Nb2S4IBr3 (Cm) | r2SCAN+rVV10 | conduction-band effective mass 1.65 m_e
silver(I) sulfide (Ag2S) (Cmcm) | hybrid DFT (HSE06) | net magnetic moment μ 0.0 Bohr magnetons per atom
Ca5Ga6As2 (R-3m) | DFT (r2SCAN) | intermediate plasma frequency ωp normalized to the smallest ωp 5.6
LaAgTa2O7 (I-4m2) | DFT (r2SCAN) | calculated density 7.37 g/cm³ | signed distance to the hull of all other phases (positive above) 57 meV atom⁻¹ | cohesion energy 6.76 eV atom⁻¹
Ba3Ge2N2 (P2_1/m) | r2SCAN+rVV10 | ΔHf -0.8 eV atom⁻¹
CuNbCl3F3 (R3) | r2SCAN+D4 | V/N 22 Å3/atom
Na6SnAs (P321) | DFT (r2SCAN) | rms Fermi velocity 3.85 10⁵ m/s | intermediate plasma frequency ωp normalized to the smallest ωp 6.6
Sr2SnSiO6 (Fm-3m) | DFT (r2SCAN) | hole effective mass in the heaviest direction 1.73 m_e | vertical energy spacing from the valence band edge to the next band below 0.00 eV | minimum energy separation to the next conduction band for states near the CBM 3.28 eV | smallest separation ΔE_min to the next band for near-edge hole states 0.00 eV